Relaxed structures from a DFT study of these cases:
- the reaction Zr(tfac)* + F* + Htfac(g) → Zr(tfac)2* + HF(g) (tfac = trifluoroacetylacetonate) at the added Zr atom (originally bonded to 6 F) on β-ZrF4(100) with one added ZrF4 unit
- the reaction Zr(tfac)2* + 2 F* → ZrF2(tfac)2(g) (tfac = trifluoroacetylacetonate) at the added Zr atom (originally bonded to 6 F) on β-ZrF4(100) with one added ZrF4 unit
- the reaction Zr* + 4 F* → ZrF4(g) at the added Zr atom (originally bonded to 6 F) on β-ZrF4(100) with one added ZrF4 unit
- the reaction Zr* + 4 F* + 2 Htfac(g) → ZrF2(tfac)2(g) + 2 HF(g) (tfac = trifluoroacetylacetonate) at the added Zr atom (originally bonded to 6 F) on β-ZrF4(100) with one added ZrF4 unit
- the etch reaction ZrF4(s) + 2 Htfac(g) → ZrF2(tfac)2(g) + 2 HF(g) (tfac = trifluoroacetylacetonate) of bulk ZrF4 (C2/c)
- the added Zr atom (originally bonded to 6 F) carrying 1 tfac (the surface has 1 F fewer; tfac = trifluoroacetylacetonate) on β-ZrF4(100) with one added ZrF4 unit
- the added Zr atom (originally bonded to 6 F) carrying 2 tfac (the surface has 2 F fewer; tfac = trifluoroacetylacetonate) on β-ZrF4(100) with one added ZrF4 unit

They can include metastable forms and reference structures, such as a clean host or a free molecule. Learned potentials proposed many of the starting structures, and made any amorphous part.

A slab (C10F136H8O4Zr33), relaxed in r2SCAN+rVV10 with the first 54 atoms held:
191
Lattice="12.5928 0 0 3.1541 12.1914 0 0 0 35" pbc="T T F"
F 8.293 0.229 6.013
F 3.203 1.425 6
F 3.574 6.325 6.014
F 11.076 7.521 6
F 10.513 4.226 6.604
F 6.764 6.041 6.618
F 5.794 10.322 6.604
F 14.638 12.137 6.617
F 1.495 4.386 6.896
F 9.369 10.482 6.896
F 5.878 0.895 7.079
F 13.751 6.991 7.079
F 4.005 3.724 7.285
F 11.879 9.819 7.285
Zr 4.113 1.719 7.613
Zr 2.83 5.574 7.57
Zr 11.987 7.815 7.613
Zr 10.704 11.67 7.57
F 10.845 2.102 8.087
F 6.126 8.197 8.088
F 8.74 5.354 8.188
F 4.021 11.45 8.188
F 11.486 5.972 8.32
F 6.767 12.068 8.32
F 4.787 5.819 8.4
F 12.66 11.915 8.4
Zr 11.532 0.152 8.48
Zr 10.416 4.125 8.471
Zr 6.812 6.248 8.48
Zr 5.697 10.221 8.471
F 7.436 0.999 9.049
F 2.662 2.151 9
F 2.717 7.094 9.049
F 10.536 8.247 9.001
F 0.376 1.393 9.327
F 5.309 2.244 9.284
F 8.855 3.015 9.265
F 12.305 3.808 9.312
F 6.688 4.335 9.289
F 8.249 7.488 9.327
F 13.182 8.34 9.285
F 4.135 9.111 9.265
F 7.586 9.904 9.312
F 14.561 10.431 9.289
F 2.225 4.56 9.396
F 10.1 10.656 9.396
F 10.72 0.757 10.428
Zr 7.088 2.545 10.386
Zr 1.327 2.974 10.4
F 10.132 5.055 10.414
F 6.001 6.853 10.428
Zr 2.369 8.641 10.386
Zr 9.201 9.069 10.4
F 5.413 11.15 10.414
F 14.085 7.045 11.431
F 9.703 7.29 11.435
F 6.192 0.984 11.465
F 1.84 1.196 11.458
F 8.639 1.628 11.485
F 3.105 3.362 11.486
F 5.615 3.493 11.548
F 8.032 4.032 11.472
F 3.928 7.746 11.511
F 10.989 9.418 11.455
F 3.318 10.145 11.473
F 8.659 10.748 11.521
F 12.284 2.459 11.56
F 13.42 4.627 11.577
F 7.551 8.557 11.55
F 13.513 9.587 11.56
Zr 9.383 5.387 12.333
F 7.489 6.173 12.33
F 12.226 0.101 12.358
Zr 10.607 1.469 12.361
F 10.294 3.484 12.37
Zr 5.892 7.559 12.369
F 5.581 9.596 12.415
Zr 4.669 11.485 12.35
F 5.084 5.699 12.81
F 11.395 5.675 12.758
F 6.676 11.808 12.779
F 13.001 11.787 12.757
F 10.587 11.31 12.979
F 12.46 7.893 13.116
Zr 12.165 9.931 13.137
F 4.633 1.793 13.222
Zr 4.302 3.806 13.17
F 2.685 5.181 13.224
Zr 13.39 6.005 13.187
Zr 8.697 12.079 13.168
F 2.594 2.802 13.948
F 9.399 6.77 13.907
F 2.216 7.434 13.868
F 1.489 0.608 13.991
F 9.294 1.797 13.975
F 6.287 3.631 14.025
F 8.673 4.35 14.04
F 4.635 7.937 14.045
F 7.121 7.929 14.027
F 10.547 9.013 14.012
F 8.384 10.157 13.991
F 6.922 1.194 14.071
F 11.804 1.87 14.075
F 13.052 4.077 14.09
F 3.876 10.402 14.066
F 13.991 9.751 14.153
F 4.885 0.171 15.145
Zr 0.973 2.311 15.122
Zr 7.848 2.75 15.148
F 4.191 4.418 15.132
F 12.755 6.363 15.108
Zr 8.876 8.384 15.108
Zr 3.074 8.792 15.126
F 11.912 10.948 15.05
F 9.645 3.142 16.136
F 3.56 6.915 16.106
F 10.541 7.594 16.07
F 0.199 0.69 16.234
F 2.655 1.413 16.188
F 6.045 2.278 16.227
F 1.941 3.784 16.238
F 8.133 6.784 16.213
F 14.068 8.196 16.229
F 9.688 10.032 16.203
F 8.261 0.985 16.299
F 7.351 9.147 16.274
F 15.066 10.415 16.429
F 12.178 3.086 16.491
F 7.462 4.265 16.506
F 4.673 9.199 16.462
Zr 4.523 1.165 17.036
F 12.123 9.381 16.962
Zr 11.17 11.197 16.979
Zr 3.356 5.093 17.051
F 5.414 5.456 17.169
Zr 12.396 7.266 17.179
F 6.818 11.458 17.186
F 11.487 5.439 17.327
F 14.061 5.897 17.303
F 6.273 0.044 17.463
F 4.05 3.146 17.493
F 13.089 11.74 17.643
Zr 7.326 5.827 17.941
Zr 6.113 9.688 17.924
Zr 15.165 11.82 17.888
Zr 10.727 3.51 17.975
F 6.165 7.627 18.026
F 4.508 11.235 18.041
F 9.193 4.91 18.227
F 11.762 1.525 18.451
F 10.846 7.739 18.56
F 9.365 2.362 18.687
F 10.647 10.382 18.733
F 13.338 7.784 18.76
F 7.984 9.72 18.783
F 4.335 1.031 18.925
F 3.444 5.336 18.918
F 8.436 7.245 18.895
F 11.728 3.995 19.518
F 6.739 4.955 19.502
F 14.934 11.014 19.579
F 5.419 9.53 19.685
Zr 9.611 8.723 19.99
H 14.421 8.461 20.837
O 11.503 8.966 20.896
H 5.539 0.991 21.001
O 9.412 10.55 21.02
O 9.871 6.925 21.052
O 7.848 8.444 21.178
F 9.693 4.282 21.371
C 12.404 8.193 21.361
C 10.885 6.328 21.539
C 13.742 8.782 21.632
H 13.695 9.867 21.622
C 8.494 11.189 21.636
C 12.155 6.838 21.658
F 5.424 7.537 21.666
C 7.079 9.239 21.791
C 5.62 0.428 21.935
C 7.291 10.586 22.024
C 10.534 4.967 22.148
H 12.943 6.229 22.072
H 6.644 0.536 22.291
F 11.613 4.216 22.384
C 5.845 8.559 22.402
H 14.149 8.417 22.576
F 4.827 9.416 22.567
H 6.547 11.159 22.554
H 4.918 0.845 22.654
F 9.915 5.175 23.328
F 6.174 8.084 23.621

A slab (C10F136H8O4Zr33), relaxed in r2SCAN+rVV10 with the first 54 atoms held:
191
Lattice="12.5928 0 0 3.1541 12.1914 0 0 0 35" pbc="T T F"
F 8.293 0.229 6.013
F 3.203 1.425 6
F 3.574 6.325 6.014
F 11.076 7.521 6
F 10.513 4.226 6.604
F 6.764 6.041 6.618
F 5.794 10.322 6.604
F 14.638 12.137 6.617
F 1.495 4.386 6.896
F 9.369 10.482 6.896
F 5.878 0.895 7.079
F 13.751 6.991 7.079
F 4.005 3.724 7.285
F 11.879 9.819 7.285
Zr 4.113 1.719 7.613
Zr 2.83 5.574 7.57
Zr 11.987 7.815 7.613
Zr 10.704 11.67 7.57
F 10.845 2.102 8.087
F 6.126 8.197 8.088
F 8.74 5.354 8.188
F 4.021 11.45 8.188
F 11.486 5.972 8.32
F 6.767 12.068 8.32
F 4.787 5.819 8.4
F 12.66 11.915 8.4
Zr 11.532 0.152 8.48
Zr 10.416 4.125 8.471
Zr 6.812 6.248 8.48
Zr 5.697 10.221 8.471
F 7.436 0.999 9.049
F 2.662 2.151 9
F 2.717 7.094 9.049
F 10.536 8.247 9.001
F 0.376 1.393 9.327
F 5.309 2.244 9.284
F 8.855 3.015 9.265
F 12.305 3.808 9.312
F 6.688 4.335 9.289
F 8.249 7.488 9.327
F 13.182 8.34 9.285
F 4.135 9.111 9.265
F 7.586 9.904 9.312
F 14.561 10.431 9.289
F 2.225 4.56 9.396
F 10.1 10.656 9.396
F 10.72 0.757 10.428
Zr 7.088 2.545 10.386
Zr 1.327 2.974 10.4
F 10.132 5.055 10.414
F 6.001 6.853 10.428
Zr 2.369 8.641 10.386
Zr 9.201 9.069 10.4
F 5.413 11.15 10.414
F 6.19 0.969 11.446
F 10.997 9.451 11.445
F 1.838 1.188 11.454
F 8.638 1.63 11.482
F 3.103 3.343 11.473
F 5.619 3.49 11.548
F 8.035 4.038 11.462
F 14.07 7.063 11.454
F 9.714 7.302 11.452
F 3.924 7.742 11.513
F 13.504 9.581 11.548
F 3.315 10.141 11.479
F 8.679 10.737 11.547
F 12.292 2.449 11.568
F 13.398 4.633 11.558
F 7.558 8.556 11.558
Zr 9.386 5.395 12.33
F 7.492 6.179 12.325
F 12.223 0.091 12.367
Zr 10.609 1.468 12.36
F 10.307 3.489 12.361
Zr 5.895 7.558 12.375
F 5.58 9.583 12.399
Zr 4.668 11.48 12.35
F 5.081 5.7 12.79
F 11.389 5.696 12.763
F 6.673 11.79 12.781
F 12.991 11.784 12.757
F 2.677 5.172 13.142
Zr 12.171 9.922 13.141
F 10.589 11.328 13.074
F 4.599 1.79 13.183
Zr 4.289 3.812 13.154
Zr 13.386 5.991 13.191
F 12.473 7.899 13.195
Zr 8.689 12.089 13.166
F 2.217 7.369 13.934
F 10.457 9.002 13.893
F 1.501 0.625 13.976
F 6.889 1.28 13.984
F 9.294 1.803 13.956
F 2.609 2.814 13.978
F 6.222 3.666 14.042
F 8.653 4.331 13.99
F 9.367 6.731 13.964
F 8.361 10.197 14.043
F 11.8 1.852 14.084
F 13.058 4.042 14.056
F 4.629 7.922 14.05
F 7.135 7.916 14.052
F 14.101 9.746 14.062
F 3.943 10.402 14.085
Zr 0.975 2.3 15.118
Zr 7.829 2.763 15.101
F 4.109 4.504 15.098
F 12.767 6.272 15.118
Zr 8.897 8.418 15.12
Zr 3.071 8.798 15.126
F 12.014 10.717 15.073
F 4.907 0.215 15.157
F 10.683 7.66 15.954
F 9.591 3.14 16.132
F 0.256 0.677 16.224
F 8.209 0.961 16.154
F 2.683 1.397 16.197
F 3.5 6.994 16.184
F 13.928 8.26 16.198
F 7.349 9.208 16.232
F 6.087 2.309 16.271
F 1.892 3.773 16.274
F 7.453 4.385 16.333
F 9.758 10.003 16.284
F 8.292 6.905 16.427
F 4.734 9.192 16.443
F 12.134 3.065 16.472
F 15.164 10.352 16.452
Zr 3.316 5.105 17.032
Zr 11.246 11.27 17.014
Zr 4.548 1.181 17.058
F 5.366 5.475 17.066
Zr 12.345 7.264 17.161
F 13.296 11.915 17.153
F 11.44 5.442 17.331
F 14.044 5.938 17.294
F 12.071 9.408 17.32
F 6.876 11.452 17.329
F 4.048 3.175 17.446
F 6.261 0.017 17.466
Zr 7.247 5.736 17.91
Zr 6.14 9.642 17.916
Zr 15.193 11.832 17.87
Zr 10.699 3.472 17.962
F 6.171 7.574 17.96
F 4.514 11.182 18.106
F 9.139 4.849 18.194
F 11.843 1.537 18.485
F 10.484 7.752 18.493
F 9.372 2.261 18.618
F 8.031 9.401 18.763
F 4.357 1.124 18.948
F 3.453 5.351 18.898
F 13.034 7.518 18.913
F 11.423 11.384 18.888
F 6.611 4.533 19.215
F 8.11 6.891 19.346
F 14.706 10.938 19.463
F 11.572 4.011 19.566
F 5.502 9.452 19.698
Zr 9.442 8.33 20.168
H 6.692 0.65 20.282
O 9.566 10.338 20.693
O 11.372 8.549 20.953
H 13.757 9.249 20.984
C 6.184 0.427 21.219
C 8.8 11.233 21.185
O 9.694 6.589 21.309
H 5.412 1.163 21.421
H 14.402 7.628 21.373
C 12.279 7.786 21.422
O 7.805 8.556 21.506
F 9.558 3.926 21.553
C 13.635 8.367 21.605
C 7.548 10.907 21.73
C 10.72 5.978 21.764
C 12.003 6.464 21.82
C 7.16 9.588 21.874
H 6.943 0.473 22.006
H 6.914 11.691 22.113
H 12.796 5.843 22.207
F 5.289 8.163 22.216
C 10.375 4.609 22.355
F 11.462 3.867 22.59
F 4.992 10.276 22.593
H 13.758 8.651 22.656
C 5.877 9.272 22.653
F 9.739 4.79 23.529
F 6.194 9.087 23.951

A slab (C10F136H8O4Zr33), relaxed in r2SCAN+rVV10 with the first 54 atoms held:
191
Lattice="12.5928 0 0 3.1541 12.1914 0 0 0 35" pbc="T T F"
F 8.293 0.229 6.013
F 3.203 1.425 6
F 3.574 6.325 6.014
F 11.076 7.521 6
F 10.513 4.226 6.604
F 6.764 6.041 6.618
F 5.794 10.322 6.604
F 14.638 12.137 6.617
F 1.495 4.386 6.896
F 9.369 10.482 6.896
F 5.878 0.895 7.079
F 13.751 6.991 7.079
F 4.005 3.724 7.285
F 11.879 9.819 7.285
Zr 4.113 1.719 7.613
Zr 2.83 5.574 7.57
Zr 11.987 7.815 7.613
Zr 10.704 11.67 7.57
F 10.845 2.102 8.087
F 6.126 8.197 8.088
F 8.74 5.354 8.188
F 4.021 11.45 8.188
F 11.486 5.972 8.32
F 6.767 12.068 8.32
F 4.787 5.819 8.4
F 12.66 11.915 8.4
Zr 11.532 0.152 8.48
Zr 10.416 4.125 8.471
Zr 6.812 6.248 8.48
Zr 5.697 10.221 8.471
F 7.436 0.999 9.049
F 2.662 2.151 9
F 2.717 7.094 9.049
F 10.536 8.247 9.001
F 0.376 1.393 9.327
F 5.309 2.244 9.284
F 8.855 3.015 9.265
F 12.305 3.808 9.312
F 6.688 4.335 9.289
F 8.249 7.488 9.327
F 13.182 8.34 9.285
F 4.135 9.111 9.265
F 7.586 9.904 9.312
F 14.561 10.431 9.289
F 2.225 4.56 9.396
F 10.1 10.656 9.396
F 10.72 0.757 10.428
Zr 7.088 2.545 10.386
Zr 1.327 2.974 10.4
F 10.132 5.055 10.414
F 6.001 6.853 10.428
Zr 2.369 8.641 10.386
Zr 9.201 9.069 10.4
F 5.413 11.15 10.414
F 14.09 7.042 11.431
F 9.703 7.289 11.432
F 6.188 0.985 11.463
F 1.84 1.197 11.458
F 8.637 1.627 11.486
F 3.108 3.363 11.483
F 8.032 4.032 11.471
F 3.929 7.747 11.511
F 10.986 9.417 11.458
F 3.318 10.146 11.471
F 8.657 10.75 11.517
F 12.283 2.459 11.56
F 5.616 3.491 11.551
F 13.421 4.625 11.583
F 7.551 8.557 11.55
F 13.514 9.588 11.56
Zr 9.383 5.387 12.333
F 7.489 6.174 12.329
F 12.226 0.102 12.358
Zr 10.606 1.469 12.361
F 10.292 3.483 12.369
Zr 5.892 7.559 12.369
F 5.581 9.596 12.417
Zr 4.669 11.485 12.351
F 5.084 5.698 12.81
F 11.394 5.672 12.761
F 6.676 11.807 12.782
F 13.001 11.786 12.754
F 10.585 11.306 12.979
F 12.46 7.89 13.099
Zr 12.167 9.931 13.137
F 4.63 1.794 13.232
Zr 4.3 3.806 13.17
F 2.686 5.185 13.224
Zr 13.389 6.007 13.188
Zr 8.699 12.079 13.165
F 2.579 2.807 13.933
F 9.403 6.776 13.902
F 2.213 7.432 13.874
F 1.485 0.605 13.992
F 9.298 1.799 13.978
F 6.285 3.638 14.03
F 8.671 4.354 14.04
F 4.633 7.934 14.044
F 7.118 7.928 14.027
F 10.567 9.011 14.032
F 8.39 10.145 13.979
F 6.928 1.203 14.057
F 11.808 1.874 14.075
F 13.049 4.093 14.108
F 3.869 10.398 14.062
F 13.983 9.744 14.162
F 11.915 10.969 15.043
F 4.91 0.159 15.142
Zr 0.974 2.312 15.123
Zr 7.844 2.753 15.149
F 4.184 4.408 15.135
F 12.746 6.388 15.111
Zr 8.876 8.382 15.107
Zr 3.077 8.789 15.129
F 9.646 3.151 16.131
F 3.571 6.904 16.109
F 10.517 7.589 16.092
F 0.213 0.692 16.245
F 2.67 1.416 16.161
F 6.044 2.271 16.223
F 1.942 3.776 16.248
F 8.118 6.771 16.196
F 14.088 8.195 16.248
F 9.684 10.046 16.19
F 8.259 0.991 16.3
F 7.36 9.132 16.285
F 15.072 10.423 16.425
F 12.177 3.081 16.495
F 7.463 4.254 16.524
F 4.675 9.204 16.457
F 12.119 9.373 16.925
Zr 4.521 1.15 17.036
Zr 11.17 11.201 16.966
Zr 3.36 5.083 17.058
F 6.799 11.442 17.124
F 5.418 5.441 17.181
Zr 12.399 7.268 17.18
F 11.493 5.437 17.324
F 14.065 5.895 17.306
F 6.274 0.04 17.479
F 4.056 3.132 17.5
F 13.09 11.732 17.639
Zr 7.33 5.838 17.937
Zr 6.112 9.692 17.921
Zr 15.166 11.819 17.89
Zr 10.721 3.514 17.973
F 6.155 7.627 18.011
F 4.51 11.236 18.055
F 9.196 4.93 18.234
F 11.747 1.521 18.453
F 10.86 7.726 18.573
F 9.351 2.373 18.674
F 10.662 10.349 18.706
F 13.346 7.799 18.755
F 7.975 9.758 18.785
F 4.248 0.972 18.906
F 3.444 5.316 18.927
F 8.427 7.289 18.878
F 11.714 3.993 19.523
F 6.743 5.038 19.537
F 14.934 10.999 19.577
F 5.403 9.499 19.677
Zr 9.617 8.752 19.976
F 6.424 1.089 20.746
H 14.297 8.72 20.743
O 11.487 8.969 20.911
O 9.486 10.64 20.934
O 9.842 6.935 21.034
O 7.9 8.573 21.224
F 9.645 4.292 21.346
C 12.376 8.188 21.385
C 10.844 6.332 21.533
C 8.527 11.283 21.464
C 5.707 0.563 21.737
C 12.117 6.836 21.674
C 13.71 8.782 21.663
H 5.527 7.944 21.841
C 7.093 9.371 21.796
F 4.609 1.306 21.913
H 13.608 9.836 21.913
C 7.321 10.759 21.874
C 10.477 4.971 22.135
H 12.894 6.22 22.098
H 6.587 11.4 22.334
F 11.549 4.215 22.386
H 14.238 8.241 22.447
C 5.908 8.755 22.458
H 5.127 9.488 22.649
F 6.442 0.643 22.864
F 9.843 5.184 23.307
H 6.232 8.325 23.41

A slab (C10F136H8O4Zr33), relaxed in r2SCAN+rVV10 with the first 54 atoms held:
191
Lattice="12.5928 0 0 3.1541 12.1914 0 0 0 35" pbc="T T F"
F 8.293 0.229 6.013
F 3.203 1.425 6
F 3.574 6.325 6.014
F 11.076 7.521 6
F 10.513 4.226 6.604
F 6.764 6.041 6.618
F 5.794 10.322 6.604
F 14.638 12.137 6.617
F 1.495 4.386 6.896
F 9.369 10.482 6.896
F 5.878 0.895 7.079
F 13.751 6.991 7.079
F 4.005 3.724 7.285
F 11.879 9.819 7.285
Zr 4.113 1.719 7.613
Zr 2.83 5.574 7.57
Zr 11.987 7.815 7.613
Zr 10.704 11.67 7.57
F 10.845 2.102 8.087
F 6.126 8.197 8.088
F 8.74 5.354 8.188
F 4.021 11.45 8.188
F 11.486 5.972 8.32
F 6.767 12.068 8.32
F 4.787 5.819 8.4
F 12.66 11.915 8.4
Zr 11.532 0.152 8.48
Zr 10.416 4.125 8.471
Zr 6.812 6.248 8.48
Zr 5.697 10.221 8.471
F 7.436 0.999 9.049
F 2.662 2.151 9
F 2.717 7.094 9.049
F 10.536 8.247 9.001
F 0.376 1.393 9.327
F 5.309 2.244 9.284
F 8.855 3.015 9.265
F 12.305 3.808 9.312
F 6.688 4.335 9.289
F 8.249 7.488 9.327
F 13.182 8.34 9.285
F 4.135 9.111 9.265
F 7.586 9.904 9.312
F 14.561 10.431 9.289
F 2.225 4.56 9.396
F 10.1 10.656 9.396
F 10.72 0.757 10.428
Zr 7.088 2.545 10.386
Zr 1.327 2.974 10.4
F 10.132 5.055 10.414
F 6.001 6.853 10.428
Zr 2.369 8.641 10.386
Zr 9.201 9.069 10.4
F 5.413 11.15 10.414
F 6.204 0.956 11.431
F 1.823 1.187 11.442
F 14.056 7.048 11.429
F 8.639 1.641 11.491
F 3.086 3.335 11.503
F 8.033 4.046 11.471
F 13.383 4.647 11.521
F 9.701 7.291 11.452
F 3.91 7.734 11.505
F 10.99 9.462 11.455
F 3.311 10.146 11.476
F 8.685 10.742 11.538
F 12.28 2.455 11.564
F 5.63 3.489 11.566
F 7.554 8.557 11.555
F 13.504 9.553 11.561
Zr 4.663 11.488 12.344
F 12.209 0.089 12.384
Zr 10.6 1.462 12.372
F 10.296 3.486 12.395
Zr 9.378 5.383 12.358
F 7.487 6.182 12.359
Zr 5.889 7.56 12.357
F 5.565 9.581 12.385
F 6.662 11.8 12.749
F 12.961 11.775 12.746
F 5.086 5.698 12.771
F 11.395 5.695 12.757
F 4.592 1.794 13.13
F 2.686 5.16 13.118
Zr 13.403 5.981 13.13
Zr 4.312 3.82 13.186
F 12.493 7.892 13.232
Zr 12.158 9.916 13.173
F 10.56 11.305 13.152
Zr 8.677 12.098 13.154
F 6.876 1.309 13.946
F 2.228 7.34 13.909
F 10.424 8.937 13.85
F 1.513 0.672 13.952
F 9.293 1.768 13.994
F 13.092 4.027 13.997
F 9.378 6.724 13.959
F 4.609 7.898 14.018
F 7.084 7.961 14.045
F 14.152 9.759 14.024
F 8.265 10.187 13.988
F 11.801 1.874 14.073
F 2.684 2.842 14.075
F 6.208 3.663 14.117
F 8.644 4.287 14.059
F 3.963 10.429 14.081
F 4.858 0.248 15.111
Zr 0.977 2.324 15.119
F 4.139 4.61 15.122
F 12.78 6.226 15.085
Zr 8.837 8.461 15.073
Zr 3.077 8.798 15.076
F 12.036 10.564 15.107
Zr 7.814 2.689 15.168
F 9.734 10.106 16.029
F 10.556 7.701 16.109
F 13.929 8.224 16.099
F 0.192 0.659 16.155
F 8.09 0.802 16.154
F 2.588 1.473 16.246
F 9.573 2.965 16.24
F 8.144 6.797 16.153
F 3.504 7.008 16.239
F 6.051 2.251 16.287
F 1.866 3.934 16.26
F 4.79 9.195 16.288
F 7.444 9.165 16.406
F 12.172 3.053 16.453
F 7.47 4.265 16.523
F 15.197 10.252 16.514
F 11.379 5.364 16.991
Zr 12.349 7.191 16.979
F 13.259 11.802 17.044
Zr 4.49 1.129 17.058
Zr 3.347 5.119 17.078
F 6.725 11.452 17.086
F 5.411 5.439 17.233
Zr 11.166 11.132 17.178
F 4.037 3.165 17.432
F 12.205 9.315 17.359
F 14.029 6.088 17.509
F 9.292 12.144 17.527
Zr 15.107 11.86 17.803
Zr 7.359 5.885 17.871
Zr 5.97 9.71 17.891
Zr 10.733 3.548 17.954
F 6.193 7.632 17.991
F 4.471 11.292 18.04
F 9.229 5.018 18.194
F 11.705 1.575 18.401
F 10.084 9.737 18.494
F 8.574 7.432 18.69
F 11.744 7.189 18.788
F 4.115 1.012 18.918
F 9.398 2.58 18.914
F 11.571 11.796 18.896
F 3.416 5.277 18.954
F 7.609 9.844 19.047
F 11.805 4.153 19.409
F 4.998 9.322 19.491
F 14.742 11.112 19.493
F 6.894 5.261 19.591
Zr 9.265 8.816 20.124
F 14.014 8.506 20.187
F 6.271 1.18 20.774
O 11.222 8.915 20.882
O 9.523 6.933 21.035
O 9.255 10.722 21.02
H 9.486 4.392 21.173
C 12.035 8.056 21.36
C 13.481 8.557 21.42
O 7.588 8.698 21.394
C 10.459 6.239 21.546
C 8.292 11.414 21.477
C 5.511 0.686 21.742
C 11.748 6.765 21.741
C 6.754 9.567 21.82
C 7.04 10.944 21.826
F 4.431 1.463 21.887
C 10.113 4.847 21.941
H 5.219 8.104 21.932
F 13.541 9.813 21.856
H 10.997 4.241 22.118
H 12.531 6.135 22.132
F 14.246 7.8 22.223
H 6.303 11.636 22.203
H 4.671 9.771 22.26
C 5.479 9.054 22.393
F 6.212 0.745 22.894
H 9.512 4.888 22.855
H 5.619 8.892 23.467

A slab (C10F136H8O4Zr33), relaxed in r2SCAN+rVV10 with the first 54 atoms held:
191
Lattice="12.5928 0 0 3.1541 12.1914 0 0 0 35" pbc="T T F"
F 8.293 0.229 6.013
F 3.203 1.425 6
F 3.574 6.325 6.014
F 11.076 7.521 6
F 10.513 4.226 6.604
F 6.764 6.041 6.618
F 5.794 10.322 6.604
F 14.638 12.137 6.617
F 1.495 4.386 6.896
F 9.369 10.482 6.896
F 5.878 0.895 7.079
F 13.751 6.991 7.079
F 4.005 3.724 7.285
F 11.879 9.819 7.285
Zr 4.113 1.719 7.613
Zr 2.83 5.574 7.57
Zr 11.987 7.815 7.613
Zr 10.704 11.67 7.57
F 10.845 2.102 8.087
F 6.126 8.197 8.088
F 8.74 5.354 8.188
F 4.021 11.45 8.188
F 11.486 5.972 8.32
F 6.767 12.068 8.32
F 4.787 5.819 8.4
F 12.66 11.915 8.4
Zr 11.532 0.152 8.48
Zr 10.416 4.125 8.471
Zr 6.812 6.248 8.48
Zr 5.697 10.221 8.471
F 7.436 0.999 9.049
F 2.662 2.151 9
F 2.717 7.094 9.049
F 10.536 8.247 9.001
F 0.376 1.393 9.327
F 5.309 2.244 9.284
F 8.855 3.015 9.265
F 12.305 3.808 9.312
F 6.688 4.335 9.289
F 8.249 7.488 9.327
F 13.182 8.34 9.285
F 4.135 9.111 9.265
F 7.586 9.904 9.312
F 14.561 10.431 9.289
F 2.225 4.56 9.396
F 10.1 10.656 9.396
F 10.72 0.757 10.428
Zr 7.088 2.545 10.386
Zr 1.327 2.974 10.4
F 10.132 5.055 10.414
F 6.001 6.853 10.428
Zr 2.369 8.641 10.386
Zr 9.201 9.069 10.4
F 5.413 11.15 10.414
F 6.203 0.954 11.428
F 1.819 1.184 11.441
F 14.063 7.053 11.439
F 8.64 1.642 11.492
F 3.084 3.324 11.507
F 8.032 4.048 11.473
F 13.38 4.647 11.522
F 9.703 7.291 11.45
F 3.913 7.737 11.505
F 10.99 9.461 11.455
F 3.309 10.148 11.474
F 8.687 10.743 11.536
F 12.28 2.455 11.562
F 5.63 3.485 11.568
F 7.556 8.557 11.556
F 13.501 9.559 11.554
Zr 4.662 11.489 12.345
F 12.208 0.089 12.387
Zr 10.604 1.463 12.372
F 10.296 3.488 12.393
Zr 9.381 5.386 12.356
F 7.489 6.185 12.365
Zr 5.889 7.56 12.357
F 5.565 9.582 12.384
F 6.663 11.8 12.746
F 5.086 5.697 12.76
F 11.396 5.693 12.758
F 12.961 11.775 12.75
F 4.59 1.793 13.132
F 2.685 5.153 13.101
Zr 13.403 5.976 13.141
Zr 4.31 3.821 13.187
F 12.5 7.89 13.227
Zr 12.161 9.912 13.164
F 10.559 11.301 13.158
Zr 8.677 12.098 13.153
F 6.875 1.317 13.932
F 2.232 7.317 13.937
F 10.433 8.931 13.857
F 1.517 0.676 13.954
F 9.299 1.775 13.992
F 13.104 4.022 14.003
F 9.384 6.729 13.958
F 4.609 7.893 14.016
F 7.081 7.971 14.047
F 14.157 9.744 14.018
F 8.263 10.181 13.975
F 11.805 1.879 14.073
F 2.702 2.842 14.108
F 6.203 3.669 14.122
F 8.65 4.29 14.063
F 3.96 10.43 14.076
F 4.853 0.233 15.115
Zr 0.978 2.317 15.136
F 4.135 4.657 15.11
F 12.759 6.225 15.088
Zr 8.835 8.467 15.074
Zr 3.085 8.796 15.081
F 12.047 10.562 15.099
Zr 7.819 2.691 15.158
F 9.74 10.128 15.991
F 8.093 0.791 16.111
F 8.124 6.789 16.117
F 10.543 7.71 16.145
F 13.931 8.223 16.1
F 0.176 0.655 16.157
F 2.579 1.446 16.271
F 6.069 2.245 16.281
F 9.558 2.94 16.271
F 1.863 3.929 16.268
F 3.534 7.041 16.271
F 4.823 9.236 16.26
F 7.471 9.187 16.435
F 12.164 3.051 16.466
F 7.472 4.269 16.51
F 15.211 10.241 16.519
F 11.392 5.373 17.045
Zr 12.355 7.203 17.003
F 13.268 11.809 16.986
Zr 4.505 1.138 17.062
Zr 3.347 5.129 17.072
Zr 11.175 11.132 17.125
F 6.745 11.47 17.217
F 5.419 5.424 17.254
F 4.043 3.174 17.37
F 12.217 9.337 17.351
F 14.048 6.091 17.49
F 9.313 12.143 17.497
Zr 7.371 5.897 17.842
Zr 15.091 11.843 17.808
Zr 5.946 9.694 17.918
Zr 10.734 3.548 17.974
F 6.202 7.622 17.961
F 4.453 11.315 18.082
F 9.226 5.012 18.18
F 11.664 1.55 18.408
F 10.089 9.758 18.465
F 8.603 7.457 18.612
F 11.862 7.239 18.833
F 11.58 11.864 18.835
F 4.288 1.135 18.945
F 3.416 5.225 18.949
F 9.391 2.609 18.981
F 7.526 9.766 19.169
F 11.841 4.094 19.414
F 4.821 9.212 19.367
F 14.579 11.032 19.434
F 6.956 5.32 19.607
Zr 9.267 8.823 20.114
H 7.375 1.363 20.519
O 9.328 10.833 20.842
O 9.523 6.865 20.896
F 13.823 8.661 20.915
H 8.921 4.122 20.995
O 11.112 8.911 21.018
H 5.725 1.059 21.115
C 6.78 0.878 21.3
C 10.236 11.614 21.253
C 11.865 9.841 21.489
H 10.495 4.652 21.582
O 7.775 8.711 21.576
C 11.52 11.153 21.643
C 8.938 6.093 21.71
C 9.426 4.69 21.785
C 13.237 9.322 21.913
H 12.249 11.858 22.009
H 7.091 1.307 22.254
F 14.05 10.305 22.313
C 7.349 7.796 22.367
F 5.157 8.65 22.433
C 7.847 6.526 22.498
H 9.187 4.229 22.741
F 13.088 8.467 22.943
H 7.382 5.841 23.189
C 6.164 8.262 23.215
F 5.717 7.299 24.033
F 6.533 9.307 23.973
